Calculations on the (110) facet of Sc-Ni-Al compound ScNiAl in Imma (spin-unpolarized) with r2SCAN yield a vacuum work function of 3.83 eV.

Calculations on the (230) facet of Zn2InNbN4 (zinc indium niobium nitride) in Pmn21 with r2SCAN+rVV10 yield a surface energy of 1.41 J m-2.